Computed values

Compound, Symmetry, System, Functional, Remark, WF [eV]
cubic PtS2 (platinum disulfide), Fd-3m, "(001) slab, 7.5 Å slab", r²SCAN, -, 5.60
(100)-oriented tetragonal VRu4Ge3 surface, I4/mmm, 10.6 Å slab, HSE06, -, 4.70
(010)-oriented orthorhombic Nb2RhAu2 surface, Immm, 8.0 Å slab, HSE06, -, 4.51
Nb4Ru5Ir, P-1, "(001) surface, 12.2 Å film", r²SCAN, -, 4.00
(110)-oriented tetragonal Fe3Co2Ni3 surface, P4mm, 8.6 Å slab, GGA-PBEsol, -, 4.73
Sc2FeCo3, -, "(10-10) film, about 8 Å thick (on the ordered crystal's own axes), with Zr for the outermost Sc", AM05, -, 3.19
ScRhPtIn, -, "(100)-oriented film, thickness ~11 Å, Cd replacing the outermost In atoms", r²SCAN, -, 4.03
(10-10)-oriented trigonal YSc2S3 surface, P-3m1, 12.9 Å slab, HSE06, -, 3.70
(110)-oriented tetragonal NbRu3Ge2 surface, P4/mmm, 10.6 Å slab, r2SCAN+D3(BJ)+SOC, -, 4.44
(110)-oriented tetragonal CrIr surface, P4/mmm, 16.8 Å slab, r²SCAN, "doubtful: the run may have ended in a false, metastable or unconverged electronic or spin state", 4.90
hexagonal Ni2PTe2, P6_3/mmc, "2D form, 3L", HSE06+D3(BJ), -, 4.46
(010)-oriented monoclinic IrSbAs surface, P2_1/c, 9.5 Å slab, GGA-PBEsol, -, 4.85
TiRhAs, -, "(110) film, about 8 Å thick (on the ordered crystal's own axes), with Bi for the outermost As", GGA-PBEsol, -, 4.16
HfTiSi, P4/nmm, "(100) surface, 11.2 Å film", r2SCAN+SOC, -, 3.96
Y6FeSn2, P-62m, "(10-10) surface, 20.9 Å film", r²SCAN, doubtful, 3.21
(110)-oriented cubic MoCr surface, Pm-3m, 12.7 Å slab, vdW-DF-cx, -, 4.78
YScZnIn, F-43m, "(110) surface, 10.0 Å film", HSE06, -, 3.86
(100)-oriented tetragonal RhCo surface, I4_1/amd, 3.6 Å slab, r²SCAN, -, 4.58
(10-10)-oriented hexagonal LaPdGa surface, P-62m, 6.2 Å slab, r2SCAN+rVV10+SOC, -, 2.44
(010)-oriented orthorhombic BaSr2FeO5 surface, Immm, 11.7 Å slab, LDA, doubtful, 3.45
(100)-oriented tetragonal Ti2Ir surface, I4/mmm, 4.6 Å slab, mBEEF, -, 3.99
CoPdNi5, R3m, "(11-20) surface, 6.3 Å film", r²SCAN, -, 4.44
(100)-oriented tetragonal CaAuAl surface, P4/nmm, 15.0 Å slab, GGA-PBEsol, -, 3.52
(100)-oriented tetragonal Rh2Pt surface, I4/mmm, 5.4 Å slab, mBEEF, -, 5.03